Calculated properties

Formula; Space group; System; Functional; Remark; Result
monoclinic Al2 Ga2 In1 Sb5; Cm, no. 8; (010) surface plane, 6.6 Å film; r²SCAN; -; surface formation energy 0.59 J/m^2
monoclinic Ir1 Ti1 Zn2; P21/m, no. 11; (100) surface plane, 9.9 Å film; r²SCAN; -; work function Φ 4.52 eV
cubic Cr1 Rh3; Pm-3m, no. 221; Ni_Cr defect, 1 in 8; r²SCAN; doubtful: it includes the strain energy of another functional's geometry; energy of substitution 0.67 eV
Zr3IrNi2Zn3; P-62m; Co substituting for Ni, 1 in 6; r²SCAN; -; "cell parameter a 7.070 Å; c 3.297 Å; doped-site bond distance d_avg, averaged over the 9 nearest neighbours 2.651 Å; relative change in mean atomic volume -0.164 %"